Calculations on Cd4SeTe3 in I-42m (on the lattice of Hg4SeTe3) with GGA-PBEsol yield a mean electron effective mass of 0.05 m_e.
Calculations on W2TaN3 in R32 with GGA-PBE yield a density of states within about 0.2 eV of the Fermi level of 0.461 states/eV per atom.